slab model of the orthorhombic Pca21 ZrO2 (001) surface (free-standing, 6 cation layers), polar axis c, 1×2 cell, with 2 × (OH⁻ added on the positive face and H⁺ added on the negative face), doped with 1 N for O and 1 F for O per 53 Å² cell, dopants in the outermost cation layer at the polarization's negative face | r2SCAN+rVV10 (remark: not checked against measurements) | mean change on doping in the bond vectors of cation layer 1, counted from the polarization's positive face 0.00 Å | mean change on doping in the bond vectors of cation layer 2, counted from the polarization's positive face 0.00 Å | mean change on doping in the bond vectors of cation layer 3, counted from the polarization's positive face 0.01 Å | mean change on doping in the bond vectors of cation layer 4, counted from the polarization's positive face 0.02 Å | mean change on doping in the bond vectors of cation layer 5, counted from the polarization's positive face 0.06 Å | mean change on doping in the bond vectors of cation layer 6, counted from the polarization's positive face 0.20 Å
gaseous V(vinyl)4, name: tetravinylvanadium | ωB97M-V//ωB97X-D3(BJ) (remark: not checked against measurements) | vertical ionisation energy (VIE) 7.42 eV | adiabatic ionization energy (AIE) including structural rearrangement of the cation 4.67 eV | vertical first electron affinity 1.75 eV | electron affinity (adiabatic) 2.25 eV | E(neutral) − E(anion) at the anion's equilibrium geometry 2.56 eV